Calculations on BiScO3 (P4mm) with DFT-PBE (remark: doubtful: it includes the strain energy of another functional's geometry) yield a formation energy per atom of -2.17 eV/atom.